Task: estimate the rSCAN result for L10 PdPt (remark: doubtful: it includes the strain energy of another functional's geometry).
Answer: ΔE_mix vs. Fm-3m Pd and Fm-3m Pt -35.94 meV/atom